Computed values

DFT (LDA) predicts that orthorhombic Zr6Co6Li2Ni (Immm) (remark: doubtful: it includes the strain energy of another functional's geometry) has an energy of mixing from Zr2Co2Li and Zr2Co2Ni in the Immm structure of -0.851 meV/atom.